Computed values

With r²SCAN+D3(BJ), we obtain for a (10-10)-oriented surface of Ca3Ag3AsSb2 [P-62m] (slab thickness = 19.0 Å) a WF of 3.08 eV. Calculations on a (001)-oriented surface of K2NiF4-type Sr2VO4 (slab thickness = 12.6 Å) with DFT (PBEsol) yield a surface energy of 0.68 J/m².